With r²SCAN, we obtain for Y3InO6 in R-3 (at 300 K) a lattice contribution to the thermal conductivity along a within one grain of size 100 nm of 6.6 W/(m·K), a b-axis lattice thermal conductivity of a single 100 nm grain of 6.6 W/(m·K) and a lattice contribution to the thermal conductivity along c within one grain of size 100 nm of 6.0 W/(m·K).

Calculations on Ba6ZnRu2O12 in C2/m (at 600 K) with r²SCAN yield a lattice contribution to the thermal conductivity along a within one grain of size 100 nm of 1.6 W/(m·K), a b-axis lattice thermal conductivity of a single 100 nm grain of 1.8 W/(m·K) and a lattice contribution to the thermal conductivity along c within one grain of size 100 nm of 1.5 W/(m·K).

Calculations on RbTbSe2 in R-3m (at 300 K) with r2SCAN+rVV10 yield a lattice contribution to the thermal conductivity along a within one grain of size 100 nm of 3.1 W/(m·K), a b-axis lattice thermal conductivity of a single 100 nm grain of 3.1 W/(m·K) and a lattice contribution to the thermal conductivity along c within one grain of size 100 nm of 1.6 W/(m·K).

With r²SCAN, we obtain for Ba₂O₆PrRu in C2/m, monoclinic (temperature: 300 K) a lattice contribution to the thermal conductivity along a within one grain of size 100 nm of 1.7 W/(m·K), a b-axis lattice thermal conductivity of a single 100 nm grain of 1.7 W/(m·K) and a lattice contribution to the thermal conductivity along c within one grain of size 100 nm of 1.8 W/(m·K).

Calculations on FeGe(BO3)2 in P-1 (at 600 K) with r2SCAN+U yield a lattice contribution to the thermal conductivity along a within one grain of size 100 nm of 6.9 W/(m·K), a b-axis lattice thermal conductivity of a single 100 nm grain of 6.8 W/(m·K) and a lattice contribution to the thermal conductivity along c within one grain of size 100 nm of 4.5 W/(m·K).

Calculations on Ca₅S₆Sn in C2/m, monoclinic (temperature: 300 K) with r²SCAN yield a lattice contribution to the thermal conductivity along a within one grain of size 100 nm of 3.3 W/(m·K), a b-axis lattice thermal conductivity of a single 100 nm grain of 3.0 W/(m·K) and a lattice contribution to the thermal conductivity along c within one grain of size 100 nm of 3.3 W/(m·K).

Calculations on As₄Mg in P4₁2₁2, tetragonal (temperature: 300 K) with r²SCAN yield a lattice contribution to the thermal conductivity along a within one grain of size 100 nm of 2.1 W/(m·K), a b-axis lattice thermal conductivity of a single 100 nm grain of 2.1 W/(m·K) and a lattice contribution to the thermal conductivity along c within one grain of size 100 nm of 1.7 W/(m·K).

With r2SCAN+rVV10, we obtain for Sc2S3-type Lu₂Se₃ (temperature: 300 K) a lattice contribution to the thermal conductivity along a within one grain of size 100 nm of 1.8 W/(m·K), a b-axis lattice thermal conductivity of a single 100 nm grain of 1.7 W/(m·K) and a lattice contribution to the thermal conductivity along c within one grain of size 100 nm of 1.7 W/(m·K).

Calculations on F₁₁Mn₆O in C2, monoclinic (temperature: 300 K) with r2SCAN+U yield a lattice contribution to the thermal conductivity along a within one grain of size 100 nm of 3.0 W/(m·K), a b-axis lattice thermal conductivity of a single 100 nm grain of 3.0 W/(m·K) and a lattice contribution to the thermal conductivity along c within one grain of size 100 nm of 2.6 W/(m·K).

With r²SCAN, we obtain for BaO₈SiV₂ in P3̄, trigonal (temperature: 300 K) a lattice contribution to the thermal conductivity along a within one grain of size 100 nm of 3.0 W/(m·K), a b-axis lattice thermal conductivity of a single 100 nm grain of 3.0 W/(m·K) and a lattice contribution to the thermal conductivity along c within one grain of size 100 nm of 1.6 W/(m·K).

With r2SCAN+rVV10, we obtain for hexagonal Br₃La (temperature: 300 K) a lattice contribution to the thermal conductivity along a within one grain of size 100 nm of 1.1 W/(m·K), a b-axis lattice thermal conductivity of a single 100 nm grain of 1.1 W/(m·K) and a lattice contribution to the thermal conductivity along c within one grain of size 100 nm of 2.2 W/(m·K).

With r²SCAN, we obtain for LuO₁₂Y₇ in I2₁2₁2₁, orthorhombic (temperature: 300 K) a lattice contribution to the thermal conductivity along a within one grain of size 100 nm of 5.0 W/(m·K), a b-axis lattice thermal conductivity of a single 100 nm grain of 5.0 W/(m·K) and a lattice contribution to the thermal conductivity along c within one grain of size 100 nm of 4.8 W/(m·K).